crystal & case & theory & remark & ⁷¹Ga quadrupole coupling constant (C_Q) [MHz] & η_Q \\
\hline
amorphous Ga2O3 & Ga atom (neighbours O at 1.90, 1.90, 1.93, 2.01 and 2.03 Å; nearest metal Ga at 2.86 Å; 3.57 Å from the defect) at an O vacancy (charge +2; the missing O was bonded to 3 Ga; nearest metals Ga at 1.4 Å, Ga at 2.0 Å, Ga at 2.3 Å, Ga at 2.7 Å and Ga at 3.3 Å) & HSE06 on r2SCAN geometries & such values missed their lab check; a learned potential made the glass & -18.3 & 0.87 \\